Simulation summary

compound & symmetry & functional & E$_{mix}$ (ref. Eu$_2$PdPtGe$_6$ and Ca$_2$PdPtGe$_6$, both Amm2) [meV atom⁻¹] & isotropic Poisson ratio (VRH) & longitudinal sound velocity v$_l$ (polycrystalline) [km/s] & shear sound speed (polycrystalline) [km/s] & elastic Debye temperature θ$_D$ [K] \\
\hline
CaEuPdPtGe6 & Amm2 & r2SCAN meta-GGA & -0.533 & 0.350 & 4.072 & 1.954 & 241.1 \\